compound & system & theory & remark & log10 of the net rate per site in s⁻¹, ignoring competing reactions (150 °C) & log10 of the net rate per site in s⁻¹, ignoring competing reactions (250 °C) & log10 of the net rate per site in s⁻¹, ignoring competing reactions (350 °C) \\
\hline
amorphous SiO$_2$ surface with an OH density of 4.1 nm⁻² & reaction [C4H9O3P]H* + Mo(NtBu)2(NMe2)2 → [C4H9O3P]Mo(NtBu)2(NMe2)* + HNMe2 (Mo(NtBu)2(NMe2)2 = bis(tert-butylimido)bis(dimethylamido)molybdenum) at a full inhibitor layer of butylphosphonic acid (bound by BuPO3H2 + OH* → PC4H10O3* + H2O; 3.4 per nm²), 1.45 nm² periodic slab, gas held at 10 Pa & transition-state theory on r2SCAN+rVV10 & not checked against measurements; from a constrained structure, not a true saddle; one patch of a glass that a learned potential made; the slab has a lower form; with estimated vibrations & 2.3 & 0.5 & -0.8 \\